Cu3I2Cl in Cmc21; HSE06+D3; E_form: -0.4 eV per atom